Calculations on Al-site Mn at the 90° As-core Shockley partial in cubic aluminium arsenide in F-43m (Burgers vector 1/6⟨112⟩, line along ⟨110⟩, glide plane (111), core structure: glide set, with the double-period reconstruction, one defect per 16.1 Å of line) with r²SCAN yield a distance from Mn to its nearest atom (at the core, charge -1) of 2.52 Å, a Löwdin charge of Mn (at the core, charge -1) of 1.09 e, a Hirshfeld moment of Mn (at the core, charge -1) of 4.41 μB, a distance of its best site from the core's centre (charge -1) of 0.8 Å and an excess Voronoi volume of its best site in the clean core (charge -1) of 2.6 %.

Calculations on vanadium at the Al position in rhombohedral lanthanum aluminium oxide in R-3c (net spin 2 μB at charge 0 and 3 μB at charge -1) with r²SCAN (remark: such energies were too low in their lab check) yield a vertical emission energy if radiative (electron capture at charge 0) of 0.06 eV, a vertical photoionization energy (electron release from charge -1) of 1.76 eV, a vertical emission energy if radiative (hole capture at charge -1) of 2.63 eV and a vertical photoionization energy (hole release from charge 0) of 4.33 eV.

Calculations on a free-standing (010) film of 7 cation layers cut from polar orthorhombic (Pca21) Hf0.5Zr0.5O2 (polar axis c, Hf and Zr in alternate planes, bare) with one-shot HSE06 on r²SCAN+rVV10 orbitals and geometries (remark: not checked against measurements) yield a surface energy (mean of both faces) of 1.84 J/m2 and an energy relative to the bulk monoclinic (P21/c) phase of 502.1 meV per cation.

Calculations on oxygen vacancy in amorphous In2O3 (180-atom sample no. 6) with HISS + transition-state theory with r²SCAN prefactors (remark: a learned potential made the glass; not checked against measurements; corrected for the glass's own relaxation) yield a log10 of the defect's diffusivity in cm²/s (charge +2, at 100 °C) of -18.1, a log10 of the defect's diffusivity in cm²/s (charge +2, at 200 °C) of -14.6 and a log10 of the defect's diffusivity in cm²/s (charge +2, at 300 °C) of -12.2.